Within BEEF-vdW, a (1 1 0)-oriented surface of V$_5$WRu$_4$ in P4/mmm, no. 123 (8.5 Å thick) is found to have a density of states within about 0.2 eV of the Fermi level of 1.044 states/eV per atom. A (1 0 1)-oriented surface of Sc$_3$NiZn$_2$ in P4/mmm, no. 123 (12.3 Å thick) was studied in HISS, where its density of states within about 0.2 eV of the Fermi level equals 0.476 states/eV per atom. Within HISS+SOC, the (10-10) surface of AuIn in P63/mmc (14.9 Å film) (remark: doubtful) is found to have a density of states within about 0.2 eV of the Fermi level of 0.327 states/eV per atom. Within DFT (PBEsol), a (1 1 0)-oriented surface of MgPd$_2$Cu in Fm$\bar{3}$m, no. 225 (4.3 Å thick) is found to have a density of states within about 0.2 eV of the Fermi level of 0.294 states/eV per atom. A (1 1 0)-oriented surface of Sc$_2$FePt in P4/mmm, no. 123 (4.5 Å thick) was studied in r2SCAN meta-GGA, where its density of states within about 0.2 eV of the Fermi level equals 0.792 states/eV per atom. Within r2SCAN meta-GGA, the (100) surface of NiZrP2 in P4/nmm (3.6 Å film) is found to have a density of states within about 0.2 eV of the Fermi level of 0.446 states/eV per atom. A (1 0 0)-oriented surface of SrAg$_2$GaGe in I4mm, no. 107 (9.0 Å thick) was studied in OFR2, where its density of states within about 0.2 eV of the Fermi level equals 0.371 states/eV per atom. A (1 0 0)-oriented surface of ScPd$_7$As$_2$ in I4/mmm, no. 139 (6.0 Å thick) was studied in DFT (PBEsol), where its density of states within about 0.2 eV of the Fermi level equals 0.494 states/eV per atom. Within DFT (PBEsol), the (001) surface of SrNi4P2 in P42/mnm (7.0 Å film) is found to have a density of states within about 0.2 eV of the Fermi level of 0.998 states/eV per atom. A (0001)-oriented surface of Ir$_2$In$_3$ in P$\bar{3}$m1, no. 164 (11.0 Å thick) was studied in DFT (PBEsol), where its density of states within about 0.2 eV of the Fermi level equals 0.557 states/eV per atom. Within r2SCAN meta-GGA, a (110)-cut slab of Ba$_2$Pt$_3$ (around 7 angstroms thick, outermost platinum swapped out for palladium) is found to have a density of states within about 0.2 eV of the Fermi level of 0.439 states/eV per atom. The (001) surface of TiNb2Ge6 in C222 (6.8 Å film) was studied in HSE06 hybrid DFT, where its density of states within about 0.2 eV of the Fermi level equals 0.724 states/eV per atom. A (10-10) film of Li3YAs2 (about 11 Å thick (on the ordered crystal's own axes), with In for the outermost Li) was studied in vdW-DF-cx, where its density of states within about 0.2 eV of the Fermi level equals 0.277 states/eV per atom. A (1 0 0)-oriented surface of Zr$_3$Ir in I$\bar{4}$2m, no. 121 (13.3 Å thick) was studied in DFT (PBEsol), where its density of states within about 0.2 eV of the Fermi level equals 1.227 states/eV per atom. Within HSE06 hybrid DFT, a (11$\bar{2}$0)-oriented surface of InSnSb in P3m1, no. 156 (6.4 Å thick) is found to have a density of states within about 0.2 eV of the Fermi level of 0.167 states/eV per atom. Within DFT (PBEsol), the (101) surface of Lu2BiO2 in I4/mmm (3.6 Å film) is found to have a density of states within about 0.2 eV of the Fermi level of 0.322 states/eV per atom. Within HSE06 hybrid DFT, a (1 0 0)-oriented surface of ScTi$_2$PtN in I4/mcm, no. 140 (8.5 Å thick) is found to have a density of states within about 0.2 eV of the Fermi level of 0.261 states/eV per atom. SrGa$_5$ in P6/mmm, no. 191 was studied in DFT-LDA, where its density of states within about 0.2 eV of the Fermi level equals 0.435 states/eV per atom. A (0 0 1)-oriented surface of Au$_3$CuIn in P2$_1$/c, no. 14 (12.5 Å thick) was studied in HSE06 hybrid DFT (remark: doubtful), where its density of states within about 0.2 eV of the Fermi level equals 0.223 states/eV per atom. Mg2Ga in P-62m was studied in r²SCAN+SOC, where its density of states within about 0.2 eV of the Fermi level equals 0.292 states/eV per atom. A (1 1 0)-oriented surface of Pd$_2$Au$_2$Cu in C2/m, no. 12 (14.1 Å thick) was studied in optB88-vdW, where its density of states within about 0.2 eV of the Fermi level equals 0.521 states/eV per atom. Within HSE06 hybrid DFT, the (110) surface of VMo in Fd-3m (10.8 Å film) is found to have a density of states within about 0.2 eV of the Fermi level of 0.739 states/eV per atom. Within rVV10, a 2D sheet of MnCoTe$_2$ in P$\bar{4}$m2, no. 115 (2-layer slab) (remark: doubtful) is found to have a density of states within about 0.2 eV of the Fermi level of 0.846 states/eV per atom, a spin polarisation near the Fermi level of 35.17 % and a largest spin moment on one atom of 3.130 μB. Within DFT (PBEsol), a (1 0 1)-oriented surface of Mg$_5$Zn$_4$Al$_4$ in I4/m, no. 87 (7.6 Å thick) (remark: doubtful) is found to have a density of states within about 0.2 eV of the Fermi level of 0.420 states/eV per atom. A (001)-cut slab of Pd$_4$Ni (approximately 9 Å thick, {100} in cubic notation) was studied in DFT (PBEsol), where its density of states within about 0.2 eV of the Fermi level equals 1.588 states/eV per atom, its spin polarisation near the Fermi level equals -39.32 % and its largest spin moment on one atom equals 0.945 μB. A (0 1 0)-oriented surface of TiCoSi in P2$_1$/m, no. 11 (3.6 Å thick) was studied in vdW-DF2, where its density of states within about 0.2 eV of the Fermi level equals 0.921 states/eV per atom, its spin polarisation near the Fermi level equals -5.10 % and its largest spin moment on one atom equals 0.369 μB. The (10-11) surface of La2Pd6Zn in P-3m1 (7.6 Å film) was studied in r²SCAN+SOC, where its density of states within about 0.2 eV of the Fermi level equals 0.293 states/eV per atom. Within r²SCAN+SOC, Ca$_6$Pd$_2$Ge in P$\bar{6}$2m, no. 189 is found to have a density of states within about 0.2 eV of the Fermi level of 0.593 states/eV per atom. Within HSE06 hybrid DFT, a (001)-cut slab of TaNb$_2$ (around 10 angstroms thick, outermost niobium swapped out for nickel) is found to have a density of states within about 0.2 eV of the Fermi level of 0.945 states/eV per atom. A (1 0 0)-oriented surface of TiRh$_2$Si in I4/mmm, no. 139 (7.8 Å thick) was studied in r2SCAN meta-GGA, where its density of states within about 0.2 eV of the Fermi level equals 0.594 states/eV per atom. A (110)-cut slab of PtHg (around 8 angstroms thick, outermost mercury swapped out for cadmium) was studied in WC, where its density of states within about 0.2 eV of the Fermi level equals 0.358 states/eV per atom. The (11-20) surface of BaGdO2 in R-3m (5.3 Å film) was studied in HSE06 hybrid DFT, where its density of states within about 0.2 eV of the Fermi level equals 0.282 states/eV per atom, its spin polarisation near the Fermi level equals 62.91 % and its largest spin moment on one atom equals 7.028 μB.